DFT results

At the DFT-r2SCAN level, a (100) slab of CuBiOTe (P4/nmm) (4.0 Å film) (remark: doubtful: it includes the strain energy of another functional's geometry) shows an E_surf of 0.35 J/m^2.

According to PBE+D3(BJ), a (11-20) slab of ordered Ga0.2Al0.8Sb (R3m) (8.7 Å film) (remark: doubtful: it includes the strain energy of another functional's geometry) has an E_surf of 0.73 J/m^2.